{"compound": "RuBiSb", "space_group": "P21/c", "system": "(010) surface, 6.8 Å film", "method": "r²SCAN+rVV10", "conduction band minimum below the vacuum level [eV]": 4.59}
{"compound": "KHI2", "space_group": "I4/mcm", "system": "(100) surface, 7.9 Å film", "method": "vdW-DF3-opt1", "conduction band minimum below the vacuum level [eV]": 2.39}